formula	space group	system	theory	result
SrCaRu2O6	Imm2	under uniaxial strain of -1.5% in the [100] direction	r2SCAN	density of states within about 0.2 eV of the Fermi level 0.283 states/eV per atom; spin polarisation near the Fermi level -99.84 %; largest spin moment on one atom 1.436 μB; energy relative to the unstrained cell 1.865 meV/atom; uniaxial stress, positive in tension -3.133 GPa
ScTaP2	P-3m1	+3% biaxial strain in the (0001) plane, other dimensions held	PBEsol	mean distance to the nearest neighbour 2.576 Å; shortest distance from Sc to its first shell of neighbours 2.615 Å; longest distance from Sc to its first shell of neighbours 2.741 Å